{"formula": "gaseous WOCl4(PMe3)", "case": "name: tetrachlorooxo(trimethylphosphine)tungsten", "xc": "binary-encounter-Bethe (BEB) theory on G0W0 levels//ωB97X-D3(BJ)", "remark": "not checked against measurements", "total electron-impact ionization cross section at 10 eV [Å²]": 0.0176, "total electron-impact ionization cross section at 12 eV [Å²]": 1.11, "total electron-impact ionization cross section at 15 eV [Å²]": 4.92, "total electron-impact ionization cross section at 20 eV [Å²]": 12.9, "total electron-impact ionization cross section at 30 eV [Å²]": 23.7, "total electron-impact ionization cross section at 50 eV [Å²]": 32.0}
{"formula": "gaseous InMe2(dmp)", "case": "name: (3-dimethylaminopropyl)dimethylindium (DADI)", "xc": "binary-encounter-Bethe (BEB) theory on G0W0 levels//ωB97X-D3(BJ)", "remark": "not checked against measurements", "total electron-impact ionization cross section at 10 eV [Å²]": 0.665, "total electron-impact ionization cross section at 12 eV [Å²]": 1.70, "total electron-impact ionization cross section at 15 eV [Å²]": 4.72, "total electron-impact ionization cross section at 20 eV [Å²]": 10.9, "total electron-impact ionization cross section at 30 eV [Å²]": 20.0, "total electron-impact ionization cross section at 50 eV [Å²]": 27.3}